amorphous-state HfOF2, reaction Hf* + 4 F* + 2 CH4(g) → Hf vacancy + HfF2(CH3)2(g) + 2 HF(g) at a top Hf atom (originally bonded to 6 F), 1.39 nm² supercell by HSE06-D3(BJ)//r²SCAN+rVV10 (remark: r2SCAN+rVV10 missed its lab check on which materials etch; one site of one small amorphous model) => overall reaction energy per atom removed 6.99 eV
the gas-phase dissociative electron attachment e⁻ + TeCl3 → TeCl2 + Cl⁻ by PBE0-D3(BJ)//ωB97X-D3(BJ) (remark: not checked against measurements) => thermochemical threshold energy at 0 K -1.76 eV
gaseous RuO2Cl2, name: dichlorodioxoruthenium by binary-encounter-Bethe (BEB) theory on Hartree-Fock orbitals with an ωB97M-V threshold (remark: not checked against measurements; its ionization threshold is unsure; Hartree-Fock's electronic state may differ from DFT's) => peak total electron-impact ionization cross section 12.2 Å², electron energy at the peak of the ionization cross section 84 eV
Cl + Ir system (two neutral atoms in free space), b = 0 trajectory on the lowest electronic state found, as a function of relative translational energy by scalar-relativistic PBE0 (remark: not checked against measurements) => distance of closest approach (at 300 eV) 0.832 Å, distance of closest approach (at 1000 eV) 0.599 Å, distance of closest approach (at 3000 eV) 0.4229 Å
amorphous Ga2O3, O atom (bonded to 3 Ga; 3.08 Å from the defect) (the 2nd highest in coupling of 3 such) at an O vacancy (charge 0; the missing O was bonded to 3 Ga; nearest metals Ga at 1.3 Å, Ga at 1.8 Å, Ga at 1.9 Å, Ga at 3.2 Å and Ga at 3.4 Å) by HSE06 on r²SCAN geometries (remark: such values missed their lab check; a learned potential made the glass; includes a lasting rearrangement of the glass) => quadrupole coupling C_Q of ¹⁷O 6.04 MHz
aqueous conversion of [Bi(C6H5O7)(H2O)4] (distorted capped trigonal prismatic, singlet, ligand bound by 1 alcohol O and 2 carboxyl O, protonated at carboxyl O) to [Bi(C6H5O7)(H2O)3] (octahedral, singlet, ligand bound by 1 alcohol O and 2 carboxyl O, protonated at carboxyl O), balanced by liquid water; ligand, in any protonation state: citrate by ωB97M-V/SMD//B3LYP-D4 with no outer waters (remark: not checked against measurements) => standard Gibbs energy change at 25 °C -5.1 kJ/mol
reaction AlCpCl* → Al(Cp)* + Cl* on Al/Rh-terminated RhAl(110) by harmonic transition-state theory on RPBE//rev-vdW-DF2 => log10 of the forward rate constant in s⁻¹ (200 °C) 11.6, log10 of the forward rate constant in s⁻¹ (300 °C) 12.1, log10 of the forward rate constant in s⁻¹ (400 °C) 12.4, log10 of the backward rate constant in s⁻¹ (300 °C, per site at unit coverages) 8.6
amorphous-state GaF3, reaction Ga(acac)* + 2 F* → Ga vacancy + GaF2(acac)(g) at a top Ga atom (originally bonded to 5 F), 1.39 nm² supercell by RPBE//r²SCAN+rVV10 (remark: not checked against measurements; one site of one small amorphous model) => desorption energy of the etch product 1.25 eV
wurtzite InN, P(In), +2 charge state, 1 × 10²⁰ defects per cm³, excluding scattering by free carriers, isotropic average by r²SCAN + T-matrix and Boltzmann transport (remark: this method missed its lab check on dopants that give free carriers; the defect's scattering is probably a little low) => lattice thermal conductivity at 300 K (with only the defect's force-constant change) 62.3 W/(m K)
transition state of the gas-phase protolysis Ni(acac)2 + HCl → Ni(acac)Cl + Hacac, triplet path; Hacac: acetylacetone (enol), acac: acetylacetonate by ωB97X-V => Ni-O distance (breaking bond) 2.01 Å, Ni-O Mayer bond order (breaking bond) 0.77, H-Cl distance (breaking bond) 1.51 Å, H-Cl Mayer bond order (breaking bond) 0.60, Ni-Cl distance (forming bond) 2.57 Å, Ni-Cl Mayer bond order (forming bond) 0.37
the gas-phase reaction Cu(hfac)(py) → Cu(hfac) + pyridine, hfac: hexafluoroacetylacetonato, py: pyridine by a collision-limit estimate on PBE0-D3(BJ) (remark: not checked against measurements) => log10 of an upper bound on the high-pressure rate constant in s⁻¹ (200 °C) 1.4, log10 of an upper bound on the high-pressure rate constant in s⁻¹ (300 °C) 4.5, log10 of an upper bound on the high-pressure rate constant in s⁻¹ (400 °C) 6.6
glassy In2O3, O atom (bonded to 4 In; 2.56 Å from the defect) at an O vacancy holding two H (charge +2; as one H on metal and a hydroxyl; the missing O was bonded to 4 In; nearest metals In at 2.1 Å, In at 2.5 Å, In at 2.8 Å, In at 2.9 Å and In at 3.5 Å) by r2SCAN (remark: such values missed their lab check; a learned potential made the glass) => quadrupole coupling C_Q of ¹⁷O 3.43 MHz, field-gradient asymmetry η 0.25